Computed values

With r²SCAN+rVV10, we obtain for the Mo(110)/wz-Al0.67Sc0.33N(0001)/Mo(110) heterostructure under short-circuit conditions (8 cation planes thick, ordered alloy with zigzag chains of the rarer cation, at +2% biaxial strain, bcc Mo strained to fit the film, abrupt single-domain model, at the interface that the polarization points away from) (remark: not checked against measurements; the electrode is strained by up to 5.7%) a distance between the film's outermost cation plane and the first electrode plane of 2.50 Å, a Δz_buckling (first electrode layer) of 0.28 Å, a net Bader charge on the half of the electrode adjacent to the interface of 2.87 e/nm², a ⟨q_Bader⟩ of the film's outermost N atoms of -2.01 e and a maximum height of the film's N atoms above its outermost cation plane of 0.84 Å.
Calculations on a short-circuited Cu(001)/PbTiO3(001)/Cu(001) capacitor with a tetragonal P4mm film (16 cation planes thick, ending in TiO2 below and PbO above, fcc Cu strained to fit the film, abrupt single-domain model, polarized toward the top interface, at the interface that the polarization points toward) with r²SCAN+rVV10 (remark: not checked against measurements; the electrode is strained by up to 8.7%) yield a distance between the film's outermost cation plane and the first electrode plane of 2.48 Å, a Δz_buckling (first electrode layer) of 0.19 Å, a net Bader charge on the half of the electrode adjacent to the interface of -0.82 e/nm², a ⟨q_Bader⟩ of the film's outermost O atoms of -1.18 e and a maximum height of the film's O atoms above its outermost cation plane of -0.39 Å.